Computed values

Compound & Space group & Case & Theory & Remark & Highest-frequency Γ mode without LO–TO splitting [1/cm] \\
\hline
Cd$_3$Zn$_3$SeTe$_5$ & P3m1 & at 2 GPa & r2SCAN & without LO-TO splitting & 228 \\
CsRbAuI & F-43m & - & PBEsol & without LO-TO splitting & 72 \\
RbKLi2Se2 & P4mm & +3% biaxial strain in the (110) plane, other dimensions held & PBEsol & without LO-TO splitting & 350 \\
CdLaCuGa$_2$ & I-4m2 & - & PBEsol & without LO-TO splitting & 226 \\